First-principles data

ωB97M-V/SMD//B3LYP-D4 gives the second transition state in the aqueous cleavage of the Ta-O bond of TaO(OH)2-OTaO(OH)2 (a cluster model of Ta2O5) by H3PO4 (1 further explicit water, etchant at 1 mol/L, a path on which the metal first binds the new group; at this point: Ta-O forms and H transfer) a WBI of the Ta–O bond to the leaving group of 0.82, a central Ta atomic charge (IAO) of 1.91 e, a leaving-oxygen IAO charge of -0.79 e and a Wiberg bond index of the forming Ta–O bond of 0.16.

ωB97M-V/SMD//B3LYP-D4 predicts that the third first-order saddle point for F⁻-induced rupture of the Ta-O bond in a TaO(OH)2-OTaO(OH)2 cluster representing Ta2O5, in aqueous solution (4 further explicit waters, etchant at 1 mol/L, a path on which the metal first binds the new group; at this point: Ta-O breaks) has a WBI of the Ta–O bond to the leaving group of 0.04, a central Ta atomic charge (IAO) of 1.97 e and a leaving-oxygen IAO charge of -0.83 e.